DFT results

[r2SCAN] Sc2(CN2)3 (C2/m, no. 12): formation energy = -0.9 eV per atom
[r2SCAN] TiN: formation energy = -1.9 eV per atom [measured: formation enthalpy = -80.5 kcal/mol (face-centred cubic)]
[r2SCAN] KCu2VSe4 (Ama2, no. 40): formation energy = -0.8 eV per atom
[r2SCAN] CaThSe2 (R-3m): formation energy = -1.9 eV per atom
[r2SCAN] PbHg2F6 (Immm, no. 71): formation energy = -1.9 eV per atom
[r2SCAN+rVV10] Tl2HfBr6 (Fm-3m, no. 225): formation energy = -1.4 eV per atom
[r2SCAN] zinc-blende MgSe (F-43m): formation energy = -1.5 eV per atom [measured: MgSe (rocksalt, Fm-3m): formation enthalpy = -272.3 kJ/mol, or -1.411 eV/atom (298 K)]
[r2SCAN] Zr3Ru3SiAs2 (P-62m, no. 189): formation energy = -1.0 eV per atom